Computed values

Crystal	Space group	Method	Plasma frequency ω_p [eV]	√⟨v_F²⟩ [×10⁵ m/s]	ρ_0 × λ [×10⁻¹⁶ Ω m²]	Minimum plasma frequency [eV]	Drude plasma energy (maximum over directions) [eV]	Product of bulk resistivity and mean free path (ρ_0λ) along the optimal axis [×10⁻¹⁶ Ω m²]
intermetallic La₂Ni₄InSn₃	P4̄m2, no. 115	DFT (r2SCAN)	4.01	4.16	14.0	3.18	4.36	11.6
nickel palladium telluride (NiPd₃Te₈)	C2/m, no. 12	r2SCAN+rVV10	4.74	6.64	16.1	4.45	5.00	15.1
CeNiBiH2	P63/mmc	DFT (r2SCAN)	1.78	3.32	55.1	1.42	2.33	32.9
intermetallic Ca₂In₂Ga	C2/m, no. 12	DFT (r2SCAN)	3.08	5.90	31.6	2.05	4.17	17.2
YAu2In2	Pmmn	DFT (r2SCAN)	4.33	8.59	23.8	2.27	5.26	16.8
titanium manganese silicide (Ti₃Mn₄Si₄)	Immm, no. 71	DFT (r2SCAN)	1.68	1.98	38.0	1.49	1.83	33.1
intermetallic YSc₂Ga₆	P6/mmm, no. 191	DFT (r2SCAN)	4.89	6.84	14.4	4.50	5.58	11.3
YMg11Pt	C2/m	DFT (r2SCAN)	4.56	6.06	15.7	4.46	4.75	15.1
intermetallic BaIn	Cmmm, no. 65	DFT (r2SCAN)	3.59	5.65	22.7	2.17	4.61	14.7
magnesium palladium phosphide (MgPd₃P₂)	C2/m, no. 12	DFT (r2SCAN)	2.64	3.92	30.1	2.05	3.35	20.8
intermetallic La₂RhCu₃	Pmm2, no. 25	DFT (r2SCAN)	3.36	3.73	17.8	2.90	3.82	14.4
intermetallic Y₃Mg₂Au₃Sn	Amm2, no. 38	DFT (r2SCAN)	3.20	4.41	22.2	2.41	4.31	12.4
Sr2Pd5Si4	Cmce	DFT (r2SCAN)	2.89	4.10	25.6	2.33	3.69	17.2
intermetallic Y₅In₂Ga₂	Cmce, no. 64	DFT (r2SCAN)	1.93	2.25	33.9	1.64	2.19	25.7
NbRhP	P-62m	DFT (r2SCAN)	2.27	2.53	26.5	2.15	2.50	23.7
intermetallic LiTa₂Ru₃	P4/mmm, no. 123	DFT (r2SCAN)	4.86	7.20	15.6	4.42	5.06	14.5